Simulation summary

TaNbC (P3m1, No. 156); r2SCAN meta-GGA; volume 14.0 Å³ per atom